Simulation summary

KMg<sub>2</sub>F<sub>5</sub> (Immm) was studied in DFT-PBEsol, where its electron band mass equals 0.51 m0.
KMnCl3 (Pm-3m) (-3% biaxial strain in the (111) plane, other dimensions held) was studied in r2SCAN+rVV10 (remark: doubtful), where its electron band mass equals 4.83 m0.